First-principles data

According to r2SCAN+rVV10, Na4AgAu [P4/mcc] has a ratio of the second-greatest to the greatest of the three principal plasma energies of 0.56, a share of sunlight that a flat surface absorbs of 21 %, a transmittance of daylight through a film 10 nm thick of 61 %, a plasmonic quality −ε1/ε2 at 633 nm of 2.54, a reflectance at 633 nm of 79 % and a contrast of the reflectance between polarisations at 633 nm of 25 points.
At the DFT-r2SCAN level, Hf₂CN [R3̄m] shows a ratio of the second-greatest to the greatest of the three principal plasma energies of 1, a share of sunlight that a flat surface absorbs of 37 %, a transmittance of daylight through a film 10 nm thick of 70 %, a plasmonic quality −ε1/ε2 at 633 nm of 0.93, a reflectance at 633 nm of 54 % and a contrast of the reflectance between polarisations at 633 nm of 10 points.
According to DFT-r2SCAN, LiHg2 [P6222] has a ratio of the second-greatest to the greatest of the three principal plasma energies of 0.94, a share of sunlight that a flat surface absorbs of 27 %, a transmittance of daylight through a film 10 nm thick of 23 %, a plasmonic quality −ε1/ε2 at 300 nm of 1.46, a reflectance at 300 nm of 67 % and a contrast of the reflectance between polarisations at 300 nm of 3 points.
At the DFT-r2SCAN level, BaMg₄Cd₂ [P4₂/mnm] shows a ratio of the second-greatest to the greatest of the three principal plasma energies of 0.85, a share of sunlight that a flat surface absorbs of 26 %, a transmittance of daylight through a film 10 nm thick of 26 %, a plasmonic quality −ε1/ε2 at 350 nm of 1.68, a reflectance at 350 nm of 71 % and a contrast of the reflectance between polarisations at 350 nm of 5 points.
At the DFT-r2SCAN level, Na₂PdAu₃ [R3̄m] shows a ratio of the second-greatest to the greatest of the three principal plasma energies of 1, a share of sunlight that a flat surface absorbs of 39 % and a redness a* less yellowness b* of 1.0.
At the DFT-r2SCAN level, Sr₄Ni₃H₁₂ [Im3̄m] shows a ratio of the second-greatest to the greatest of the three principal plasma energies of 0.91, a share of sunlight that a flat surface absorbs of 49 %, a transmittance of daylight through a film 200 nm thick of 20 %, a plasmonic quality −ε1/ε2 at 555 nm of 0.00 and a reflectance at 555 nm of 6 %.
At the DFT-r2SCAN level, Cr₂Al₄SiB₂ [Cmmm] shows a ratio of the second-greatest to the greatest of the three principal plasma energies of 0.96, a share of sunlight that a flat surface absorbs of 25 %, a transmittance of daylight through a film 10 nm thick of 14 %, a plasmonic quality −ε1/ε2 at 633 nm of 0.63, a reflectance at 633 nm of 73 % and a contrast of the reflectance between polarisations at 633 nm of 9 points.
At the DFT-r2SCAN level, Ti₂Ta₃Ge₃ [P6₃/mcm] shows a ratio of the second-greatest to the greatest of the three principal plasma energies of 0.47, a share of sunlight that a flat surface absorbs of 47 %, a transmittance of daylight through a film 10 nm thick of 19 %, a plasmonic quality −ε1/ε2 at 532 nm of 0.00, a reflectance at 532 nm of 55 % and a contrast of the reflectance between polarisations at 532 nm of 8 points.